Computed values

DFT (r2SCAN) predicts that Sc₃RuAl₃Si₂ in P6̄2m has a DOS at EF of 0.22 per eV per atom.

DFT (r2SCAN) predicts that ScCu9In2 in R-3m has a DOS at EF of 0.46 per eV per atom.

DFT (r2SCAN) predicts that SrAg₂Sn₂ in C2/m has a DOS at EF of 0.32 per eV per atom.

DFT (r2SCAN) gives ScPt₂Cu in I4/mmm a DOS at EF of 0.32 per eV per atom.

DFT (r2SCAN) gives Ag12TeO7 in R-3 a DOS at EF of 0.22 per eV per atom.

DFT (r2SCAN) gives MgTiZnIn in Pmmm a DOS at EF of 0.31 per eV per atom.

DFT (r2SCAN) gives ZrZnGa in Pnma a DOS at EF of 0.31 per eV per atom.

DFT (r2SCAN) predicts that Ti4NiSi4 in Pnma has a DOS at EF of 0.56 per eV per atom.

DFT (r2SCAN) predicts that Sc₃Ag₂Al in P4/mmm has a DOS at EF of 0.53 per eV per atom.

DFT (r2SCAN) predicts that Sr₂MgPt₃Ge₄ in P4̄m2 has a DOS at EF of 0.44 per eV per atom.

DFT (r2SCAN) predicts that La3AuIn3 in C2/m has a DOS at EF of 0.61 per eV per atom.

DFT (r2SCAN) predicts that Sc₅Ir₄Cu in P4/mmm has a DOS at EF of 0.30 per eV per atom.

r²SCAN+rVV10 gives Ba₆PSe₂Cl₃ in C2/m a DOS at EF of 0.34 per eV per atom.

DFT (r2SCAN) predicts that CrFe₂Ni in Cmm2 has a DOS at EF of 0.74 per eV per atom.

DFT (r2SCAN) gives V₄RuIr₅ in P4/mmm a DOS at EF of 0.99 per eV per atom.

DFT (r2SCAN) predicts that WCo8 in I4/mmm has a DOS at EF of 0.99 per eV per atom.